DFT results

[r2SCAN+U+rVV10] Ni(UO2)2(AsO4)2·12H2O (P-1, No. 2): enthalpy of formation = -1.49 eV/atom
[r2SCAN] CaZn3Ge2 (C2/m, No. 12) (remark: metallic, and in good metals electrons carry most of the heat): Pugh's ratio B/G = 2.88, longitudinal wave speed cL = 4.08 km/s, vt = 1.99 km/s, average speed of sound = 2.23 km/s, ΘD = 251 K, minimum phonon thermal conductivity = 0.64 W/m·K
[r2SCAN] Ti2FeAl3 (P6_3/mmc, No. 194): average volume of titanium atoms by Bader partitioning = 12.5 Å³, average volume of iron atoms by Bader partitioning = 24.7 Å³, average volume of aluminum atoms by Bader partitioning = 13.5 Å³
[r2SCAN] LaZrZn4 (P6/mmm, No. 191): La 5d orbital occupancy per atom = 2.5, occupied La 5d band center relative to the Fermi level = -1.51 eV, La 4f orbital occupancy per atom = 0.1, occupied La 4f band center relative to the Fermi level = -1.17 eV, Zr 4d orbital occupancy per atom = 3.7, occupied Zr 4d band center relative to the Fermi level = -1.78 eV
[r2SCAN] NaPd4P2 (Cmmm, No. 65): average volume per atom = 15.7 Å³ per atom
[r2SCAN] CaY2Au4In (R-3m) (remark: metallic, and in good metals electrons carry most of the heat): Pugh's ratio B/G = 3.20, longitudinal wave speed cL = 3.38 km/s, vt = 1.59 km/s, average speed of sound = 1.79 km/s, ΘD = 190 K, minimum phonon thermal conductivity = 0.46 W/m·K
[r2SCAN] Sr10Al4Si6O (Immm, No. 71): elastic stiffness constant C11 = 88.7 GPa, elastic stiffness constant C12 = 18.2 GPa, elastic stiffness constant C13 = 23.7 GPa, elastic stiffness constant C22 = 102 GPa, elastic stiffness constant C23 = 21.9 GPa, elastic stiffness constant C33 = 79.1 GPa
[r2SCAN+rVV10 shifted to the HSE06 gap] C6H11NO (C2/c, No. 15): RI at 589 nm (along b) = 1.57, 589 nm refractive index along an indicatrix axis inclined at 31° to a = 1.59, refractive index at 11° from [001] at a wavelength of 589 nm = 1.66
[r2SCAN] Nb3ZnC (Cmcm, No. 63): ⟨q_Bader⟩(Nb) = 1.00 e, ⟨q_Bader⟩(Zn) = -1.07 e, ⟨q_Bader⟩(C) = -1.95 e
[r2SCAN+rVV10] Na2CeNpTe4 (P2/m, No. 10): Ce spin moment magnitude (with SOC) = 1.05 μB, Np spin moment magnitude (with SOC) = 3.70 μB, net spin moment μS from a spin-orbit calculation = 4.88 μB per formula unit
[r2SCAN+rVV10] LaYCu2Bi4 (P4mm, No. 99): N_5d(EF) of La in states/(eV·La atom) = 0.22, N_4f(EF) of La in states/(eV·La atom) = 0.11, N_4d(EF) of Y in states/(eV·Y atom) = 0.22, N_3d(EF) of Cu in states/(eV·Cu atom) = 0.059, N_6s(EF) of Bi in states/(eV·Bi atom) = 0.022, N_6p(EF) of Bi in states/(eV·Bi atom) = 0.34
[r2SCAN] Li3Y3ZrO8 (C222, No. 21): shortest Li–O bond length = 2.05 Å, shortest Zr–O bond length = 2.11 Å, shortest Y–O bond length = 2.20 Å